Calculated properties

Within TASK, an O vacancy decorated with 2 H near the interface of Al2O3 on an Ga-terminated GaAs(001) substrate (0.1 Å into the amorphous Al2O3 from interface 1, the upper cation-terminated (001) face of GaAs against Al2O3) (remark: one site in one model; a metastable level in HSE06; includes a wider rearrangement of the stack; the same calculation in HSE06 missed its lab check) is found to have a -1/-2 trap level above the GaAs valence band edge of 0.59 eV.
an As vacancy near the interface of pseudomorphic Al0.25Ga0.75As on GaAs(001) (0.7 Å into the GaAs from interface 1, at a site bonded to 4 Ga) was studied in TASK (remark: one site in one model; the defect moves or rebonds away from this site; not converged with the cell's size; the same calculation in HSE06 missed its lab check), where its -1/-3 trap level above the GaAs valence band edge equals 0.80 eV.
interstitial H near the HfO2/GaAs(001) interface, the GaAs being Ga-terminated (0.1 Å into the GaAs from interface 2, the lower cation-terminated (001) face of GaAs against HfO2, bonded to 1 O at charge +1, bonded to 1 Ga + 1 Hf at charge -1) was studied in r2SCAN (remark: one site in one model; the same calculation in HSE06 missed its lab check), where its +1/-1 trap level above the GaAs valence band edge equals 0.72 eV.